DFT results

Crystal & Symmetry & Case & Functional & Remark & Result \\
\hline
IrSc₂ & I4/mcm, #140 & - & DFT (PBEsol) & - & ΔHf -0.76 eV per atom \\
Pb₅Se₂I₆ & C2/m, #12 & on the lattice of Pb5S2I6 & SCAN & - & electron band mass 0.44 m₀ \\
vacancy-ordered double perovskite SnCs₂Br₆ & - & - & r2SCAN meta-GGA & - & min. optical phonon freq. at Γ (imag. as negative) 33.31 cm⁻¹; mean high-frequency relative permittivity 3.199; directionally averaged long-wavelength refractive index 1.789; extraordinary minus ordinary refractive index 0.000 \\
TaSn₂CrO₈ & Immm, #71 & - & MACE-MPA-0 (machine-learned potential) & - & volume 11.9 A^3/atom \\
GaO & Imm2, #44 & - & HSE12s & doubtful & harmonic average of the effective mass of holes over crystal directions 0.608 m₀ \\
Bi₈Al₃Ga₅ & R3m, #160 & - & PET-OMAD-S (machine-learned potential) & - & GH 18.22 GPa; modulus of elasticity (Hill average) 47.50 GPa; elastic tensor component C11 69.07 GPa; elastic tensor component C12 27.96 GPa; elastic tensor component C13 23.68 GPa; elastic tensor component C33 73.70 GPa \\
Ca2CrO3Cl & P4/nmm & - & PET-OMat-S+D3(BJ) (machine-learned potential) & - & GH 48.95 GPa; modulus of elasticity (Hill average) 123.3 GPa; elastic tensor component C11 202.5 GPa; elastic tensor component C12 66.22 GPa; elastic tensor component C13 44.47 GPa; elastic tensor component C33 103.6 GPa \\
SnZrSi₂O₈ & I4̄, #82 & +3% biaxial strain in the (001) plane & SevenNet-0 (machine-learned potential) & - & volume 10.4 A^3/atom \\
PbSn₃Au₂Sr₃ & P1, #1 & Cm order with 33% unlike pairs & r2SCAN meta-GGA & doubtful: this method may have relaxed the cell to another structure than the given one & volume 29.7 A^3/atom \\
Al₂Ni₄IrRuC & P4/mmm, #123 & +3.6% uniaxial strain along [110] & DFT (PBEsol) & - & DOS within ~0.4 eV of EF 0.618 states/eV per atom; elastic strain energy 7.671 meV atom⁻¹; uniaxial tensile stress (negative in compression) 5.707 GPa \\
Na₃TeF & Pm3̄m, #221 & +1.5% biaxial strain in the (001) plane, other dimensions held & DFT-LDA & - & electron band mass 0.22 m₀ \\
Sr2LuInTe4 & Imma & C2/m order with 62% unlike pairs & AM05 & doubtful: it includes the strain energy of another functional's geometry & energy relative to the P2/m ordering with 46% unlike pairs -6.863 meV atom⁻¹ \\